Calculated properties

HgMg2S3 (Fdd2), Al atom occupying a Mg lattice site, Wyckoff site 8a, x = 0, y = 0, z = 0 / DD-RSH-CAM (remark: further charges may be stable) / (0/+) charge transition level above the VBM: 3.44 eV / donor ionization energy (0/+): 0.04 eV
ZnTmCsSe3 (Cmcm), F atom occupying a Se lattice site, 8f site at (0, 0.38, 0.56) / r2SCAN+rVV10 with HSE06 band edges (remark: 4f levels left out) / (−/+) charge transition level above the VBM: 2.09 eV / (−/+) charge transition level below the CBM: 0.98 eV
ordered Hf0.875Ti0.125O2 (P1), O vacancy defect, Wyckoff site 1a, x = 0.36, y = 0.12, z = 0.3 / r2SCAN with HSE06 band edges (remark: further charges may be stable) / (+/2+) charge transition level above the VBM: 3.51 eV / (+/2+) charge transition level below the CBM: 1.23 eV / (0/+) charge transition level above the VBM: 3.66 eV / donor ionization energy (0/+): 1.09 eV
NaPO3NH3 (P63), native H interstitial / r2SCAN with HSE06 band edges / (−/+) charge transition level above the VBM: 4.10 eV / (−/+) charge transition level below the CBM: 2.96 eV
CuP2Se (Pbca), P vacancy defect, multiplicity 8, Wyckoff letter c, fractional position 0.2, 0.52, 1.0 / DD-RSH-CAM (remark: further charges may be stable) / (2−/−) charge transition level above the VBM: 1.14 eV / (2−/−) charge transition level below the CBM: 0.37 eV
AlAgSiSe4 (I-4), vanadium atom occupying an Al lattice site / DFT-HSE06 / (0/+) charge transition level above the VBM: 0.10 eV / donor ionization energy (0/+): 2.84 eV / acceptor ionization energy (−/0): 1.68 eV / (−/0) charge transition level below the CBM: 1.26 eV
ordered ZnTe0.5S0.5 (Cm), native S interstitial / r2SCAN with HSE06 band edges (remark: further charges may be stable) / (2−/0) charge transition level above the VBM: 1.85 eV / (2−/0) charge transition level below the CBM: 0.25 eV
Cu3Tb3Sb4 (I-43d), Mg atom occupying a Cu lattice site / DFT-HSE06 (remark: further charges may be stable; 4f levels left out) / (0/+) charge transition level above the VBM: 0.58 eV / donor ionization energy (0/+): 0.00 eV